Simulation summary

We ran harmonic transition-state theory on rev-vdW-DF2 on the reaction iPr-amd* → CH3CH(CH3)NC(CH3)NC(CH3)CH3* + H* on Al/Ni-terminated NiAl(110) (iPr-amd: N,N'-diisopropylacetamidinate) (remark: this method missed its lab check on barriers) and found that its log10 of the forward rate constant in s⁻¹ at 200 °C is 1.0, its log10 of the forward rate constant in s⁻¹ at 300 °C is 2.9, its log10 of the forward rate constant in s⁻¹ at 400 °C is 4.3 and its log10 of the reverse rate constant in s⁻¹ at 300 °C, per site at unit coverages is 6.8.
We ran PBE0-D3(BJ)//ωB97X-D3(BJ) on electron-impact dissociative attachment of RhOF2 gas forming RhF2 and O⁻ (remark: not checked against measurements) and found that its 0 K thermochemical limit for the reaction is 1.66 eV.
When the reaction Hf(CO)2* + 4 F* → Hf vacancy + HfF4(CO)2(g) at a top Hf atom (originally bonded to already come out onto the surface, 6.3 Å from its site, and has 6 F) on HfO2(-111) (monoclinic, fluorinated surface, 18.3 F/nm²) (after surface restructuring, in a cell of 1.31 nm²) is calculated with rev-vdW-DF2//r2SCAN+rVV10 (remark: not checked against measurements; the surface has many rebuilt forms, and lower ones may exist; the surface is metastable, as it has a lower form), the desorption energy of the volatile etch product is 2.28 eV.
When the reaction Rh(CH3NC(CH3)NCH2)(CO)2* → Rh(CO)2* + CH3NC(CH3)NCH2* on Rh(111) is calculated with rev-vdW-DF2 (remark: this method puts whole depositions too far uphill; a bond is so stretched that an adsorbate may be little more than its pieces; a ligand is bound by another atom than usual), the reaction energy at infinite separation of the adsorbed species is -0.20 eV.
We ran harmonic transition-state theory on r2SCAN+rVV10//rev-vdW-DF2 on the reaction W((CH3)3CN)2(N(CH3)2)2* + O* → W(CH3C(CH2)(CH3)N)((CH3)3CN)(N(CH3)2)2* + OH* on W(110) (remark: the same calculation in rev-vdW-DF2 missed its lab check on barriers) and found that its log₁₀(k1/s⁻¹), forward step, per site with θ = 1 for each adsorbed reactant, T = 200 °C is -2.4, its log₁₀(k1/s⁻¹), forward step, per site with θ = 1 for each adsorbed reactant, T = 300 °C is 0.2, its log₁₀(k1/s⁻¹), forward step, per site with θ = 1 for each adsorbed reactant, T = 400 °C is 2.0 and its log10 of the reverse rate constant in s⁻¹ at 300 °C, per site at unit coverages is 5.3.
When the gas-phase ion-pair formation e⁻ + CrO2Me2 → Cr(O)Me2⁺ + O⁻ + e⁻ is calculated with ωB97M-V//ωB97X-D3(BJ) (remark: not checked against measurements; unsure, as CCSD(T) disagrees; the double hybrid and the other functionals disagree), the 0 K thermochemical limit for the reaction is 11.78 eV.
When the gas-phase reaction Cr(vtms)(CO)5 → Cr(CO)5 + SiMe3(vinyl) (vtms: vinyltrimethylsilane) is calculated with a collision-limit estimate on PBE0-D3(BJ) (remark: not checked against measurements), the log10 of the upper-bound first-order rate constant (s⁻¹) in the high-pressure limit at 200 °C is 7.1, the log10 of the upper-bound first-order rate constant (s⁻¹) in the high-pressure limit at 300 °C is 9.4 and the log10 of the upper-bound first-order rate constant (s⁻¹) in the high-pressure limit at 400 °C is 10.9.
We ran r2SCAN on O interstitial in amorphous In-Ga-Zn-O (In:Ga:Zn = 1:2:1) (charge 0, as a peroxide ion, with O bonded to Ga at 1.89 Å, Zn at 2.09 Å, and O bonded to Zn at 2.03 Å, In at 2.16 Å) (remark: a learned potential made the glass) and found that its O–O bond length is 1.488 Å, its harmonic wavenumber of the highest localised defect vibration (host immobilised) is 880 cm-1 and its mean QTAIM charge of those O atoms is -0.70 e.
When one W atom adsorbed on free-standing monolayer h-BN with a six-atom (one-ring) hole whose 6 rim atoms are each capped by one H is calculated with HSE06+rVV10 on r2SCAN+rVV10 geometries (remark: the same calculation in r2SCAN+rVV10 missed its lab check; the top is a crossing of two electronic states), the penetration transition-state energy vs. free atom is -0.13 eV and the transition-state energy of through-layer migration, adatom on the pristine layer as reference is 0.19 eV.
When the sublimation Zn2(C6H14NO)2(Et)2(s) → Zn2(C6H14NO)2(Et)2(g) (C6H14NO has SMILES CC([O-])CCN(C)C) (crystal of discrete molecules packed in P-1, 2 f.u. in the primitive cell) is calculated with r2SCAN+rVV10//rev-vdW-DF2 (remark: the same calculation in rev-vdW-DF2 missed its lab check on differences between like compounds; the volume may be wrong, to judge by measurements), the static-lattice sublimation energy is 143.7 kJ/mol and the enthalpy of sublimation at 298 K is 139.9 kJ/mol.
When a C atom (bonded to 3 H and C; one of 2 alike) of intact adsorbed acetone on Ru(0001) slab with an ordered (2×2) overlayer of O adatoms in threefold hcp positions (¼ monolayer) (0.99 nm⁻² coverage) is calculated with r2SCAN ΔSCF on r2SCAN+rVV10 geometries (remark: not checked against measurements), the core-level C 1s binding-energy shift (relative to C bonded to 3 H and C in gaseous acetone, after adding the adsorbate-free surface's work function) is -0.93 eV, the initial-state part of the C 1s shift (relative to C bonded to 3 H and C in gaseous acetone, after adding the adsorbate-free surface's work function) is 1.35 eV and the final-state (screening) part of the C 1s shift (relative to C bonded to 3 H and C in gaseous acetone, after adding the adsorbate-free surface's work function) is -2.28 eV.
We ran r2SCAN+rVV10 on a lone Ru adatom on the Pb-alloyed Cu(100) surface, with Pb in 25% of top-layer sites (remark: this method missed its lab check on metal adatoms; the adatom is metastable, as it's lower once it enters or rearranges the surface; the added element's arrangement is assumed) and found that its adsorption energy relative to the free atom (negative = bound) is -3.589 eV.